Formula	Symmetry	System	Theory	Calculated smallest direct gap [eV]	lab value
Mg2SiO4 (magnesium orthosilicate)	P-3m1	-2.4% uniaxial strain along [1-100]	HSE12	7.265	unstrained Mg2SiO4 (forsterite, olivine, Pnma): band gap 8.8 eV (approximate)
Pb2S3TeZn2	Pm	on the lattice of Pb2Cd2S3Te	PBEsol	1.300	-